{"compound": "inverse spinel cadmium stannate", "space_group": "Imma", "method": "PBE", "formation energy from the elements [eV/atom]": -1.32}
{"compound": "ordered Sn₀.₂₅Si₀.₇₅O₂", "space_group": "Pmmm", "method": "PBE0@PBE", "theoretical E_g [eV]": 5.82}
{"compound": "GaAl₂", "space_group": "C2/c", "system": "P = 4 GPa", "method": "PBEsol", "density of electronic states g(E) within roughly 0.2 eV on either side of the Fermi level [states/eV per atom]": 0.369}
{"compound": "Pb₃SnTi₂O₉", "space_group": "Pmm2", "system": "ε_biax = +3.6% in the (010) plane", "method": "PBE", "lattice parameter a [angstrom]": 4.005, "lattice parameter b [angstrom]": 11.30, "c-axis lattice parameter [angstrom]": 5.068, "volumetric mass density [g/cc]": 7.097, "mean NN distance [angstrom]": 2.028, "shortest Pb nearest-neighbour distance [angstrom]": 2.445}